Computed values

According to r2SCAN+rVV10//rev-vdW-DF2, bond cleavage in adsorbed SiClI yielding SiCl* + I* on the Mo/Si termination of tetragonal MoSi₂(110) (remark: not checked against measurements) has a surface reaction energy ΔE, each adsorbate in its own cell of -0.31 eV.

According to DFT (r2SCAN), an In atom (bonded to 6 O; to 7 O without the defect; 2.39 Å from the defect) at interstitial H (charge +1; as a hydroxyl; nearest metals Zn at 2.3 Å, In at 2.4 Å, Ga at 2.6 Å, In at 2.6 Å and Ga at 2.8 Å) in a-InGaZnO (In:Ga:Zn = 1:2:1) (remark: not checked against measurements; a learned potential made the glass; without the cell's charged background, about 0.2 eV higher per unit of positive charge; with the core hole its sign may differ) has an initial-state ΔBE(In 1s) vs. the In mean in the defect-free film of 0.28 eV and an initial-state In 1s core-level shift (CLS) from the same atom's binding energy in the pristine structure of 0.28 eV.

At the rev-vdW-DF2//r2SCAN+rVV10 level, AlN(0001) after 6.0 HF per nm² adsorb on a surface having three Al–OH and one Al–H₂O per four top-layer Al atoms (surface area of 1.00 nm² per cell) (remark: a rebuilt layer, which a real surface needn't reach; the polar slab has an unscreened field; the starting surface has a lower form) shows a shift of the vacuum level from the unmodified surface, relative to the potential deep in the slab of 1.24 eV.

At the DFT (PBEsol) level, a single Pd adatom on 4H-SiC(0001), with one H on each top Si atom (remark: the same calculation in r2SCAN+rVV10 missed its lab check on barriers) shows a lowest-barrier direction's hop activation energy of 0.121 eV.

At the rev-vdW-DF2 level, an ordered monolayer of the carboxylic acid C3H6O2 (R-COOH → RCOO* + ½ H2, R = ethyl) on bare Rh(111) surface (remark: this kind of calculation missed its lab check) shows a grafting density σ with minimum energy per molecule (σ = 4.02, 4.6 or 5.36) of 4.60 molecules/nm².

According to CCSD(T) with a fixed core hole on r2SCAN+rVV10 geometries, a C atom (bonded to 4 F) of gaseous carbon tetrafluoride (CF4) (isolated, in vacuum) has an E_B(C 1s) − E_B(C 1s of C bonded to 4 H in gas-phase CH₄) of 11.08 eV.

At the RPBE//rev-vdW-DF2 level, the H-elimination step cyclo[CH₂CH₂CH₂CH₂CH₂]* → cyclo[CH₂CH₂CH₂CH₂CH]* + H* on an Ir(100) slab shows a transition-state energy referenced to the vapor-phase reactant of 0.83 eV.

At the r2SCAN on HSE06 geometries level, a defect pair of substitutional Ge on the Zr site and substitutional Ge on the Zr site in monoclinic zirconia (charge +1, spin 1/2, about Ci symmetry, nucleus: Zr with 7 O at 2.02 to 2.72 Å, 2.72 Å from the atom with the most spin, mean of 2 alike) (remark: the isotropic part lacks core polarization; in a test radical the isotropic part was over 25% off the all-electron value) shows a ⁹¹Zr anisotropic hyperfine coupling constant b (A∥ = a + 2b) of -0.21 MHz.

According to TASK, a C dangling bond (backed by three Si, a C adatom over a second-layer C) with added NH2 near the interface of SiO2 on the polar faces of 4H-SiC (depth 0.4 Å from interface 1 into amorphous SiO₂, 4H-SiC Si face (0001)) (remark: one site in one model; a lower structure may be missing; the passivant also bonds to other atoms; the defect moves or rebonds away from this site; its depth differs with its charge; the same calculation in HSE06 missed its lab check) has an ε(+1/0) − E_VBM, 4H-SiC of 1.37 eV.

According to HSE06 ΔSCF on r2SCAN geometries, a germanium–oxygen divacancy in quartz-type germanium dioxide (charge -2, atom: Ge with 4 O at 1.68 to 1.81 Å, 3.0 Å from the defect) (remark: such values missed their lab check; an unsure alignment) has a binding-energy shift of the Ge 2p photoemission peak from its position in the defect-free material of -2.06 eV.

At the RPBE//r2SCAN+rVV10 level, the removal of one surface atom as RuBr4(g) on Br-adsorbed Ru(101̄0) (θ = 13.1 Br/nm², initially adsorbate-free surface) (surface area of 0.92 nm² per cell) (remark: not checked against measurements; a rebuilt layer, which a real surface needn't reach; an upper bound; its electronic state is in doubt; r2SCAN+rVV10's magnetism here may be an artefact) shows an E_rem, lowest value among the sites found, any ligands sourced from the surface of -1.04 eV.

At the RPBE on r2SCAN geometries level, vanadium diffusing by the vacancy mechanism in Ni₃Si (trinickel silicide) (Pm3̄m) (on the Ni sublattice, in a pair with one Ni vacancy) (remark: not checked against measurements; an upper bound; activation energies built on it missed their lab check) shows a 3D migration barrier of 0.82 eV and a highest saddle-point energy for solute jumps, relative to the most stable solute–vacancy pair of 0.53 eV.

At the r2SCAN+rVV10 level, wurtzite ZnO with Be on 8.33% of the cation sites ((0001) film at -3% biaxial strain, one quasi-random Zn44Be4O48 cell, lowest unconstrained path found for polarization reversal in 48 formula units) (remark: not checked against measurements) shows a switching barrier E_b of 76.7 meV per formula unit.

At the LAK on r2SCAN geometries level, GaAlAs₂ (space group P-4m2) with 12.5% of the Al atoms replaced by Be (1.4×10²¹ cm⁻³) (ordered alloy, periodically repeated neutral dopants, lattice constants fixed at the undoped r2SCAN values, no SOC) (remark: not checked against measurements) shows a dopant scattering strength for holes 0.23 eV from the band edge at scattering vector 0.78 Å⁻¹, as rms matrix element times cell volume of 33 eV Å³.

According to HSE06 on r2SCAN geometries, an O atom (bonded to 2 In and 1 Ga at 1.82 to 2.14 Å) in a-InGaZnO (In:Ga:Zn = 3:2:1) (defect-free, melt-quenched sample 4) (remark: such values missed their lab check; a learned potential made the glass) has a C_Q(¹⁷O) of 5.53 MHz.

At the DFT (r2SCAN) level, a defect pair of substitutional C on the Si site and a H interstitial defect in zincblende SiGe (an ordered alloy, charge 0, C3v symmetry, local vibrational mode: the 4th highest of 4) shows a change in harmonic wavenumber upon deuteration at the defect's H site of -15.0 cm⁻¹, a harmonic isotopic frequency ratio ω_H/ω_D (D substituted for the H atom of the defect) of 1.032 and a ¹²C→¹³C isotope shift of the harmonic frequency for the defect's C atom of -14.9 cm⁻¹.